DFT results

* BN in Fmm2, (010)-plane biaxial strain: -1.2%: GFN1-xTB (tight binding) lowest zone-center optical phonon frequency (negative if imaginary) 619.4 cm⁻¹
* Sr2HfO4 in I4/mmm, on the lattice of Sr2TiO4: DFT (PBEsol) lowest zone-center optical phonon frequency (negative if imaginary) 78.50 cm⁻¹
* CeRu2Si2 in I4/mmm, (001)-plane biaxial strain: -1.5%: SevenNet-0 (machine-learned potential) lowest zone-center optical phonon frequency (negative if imaginary) 84.22 cm⁻¹
* La2ZnTiO6 in Fm-3m: SevenNet-l3i5 (machine-learned potential) lowest zone-center optical phonon frequency (negative if imaginary) -245.1 cm⁻¹